DFT results

[r2SCAN] P diffusion along the (21-31) twin boundary in hcp Ru (remark: this method missed its lab check): phosphorus interstitial or interstitialcy migration barrier in the [-12-1-3] direction = 1.45 eV, migration barrier of the P interstitial or interstitialcy (in the plane, perpendicular to [-12-1-3]) = 2.19 eV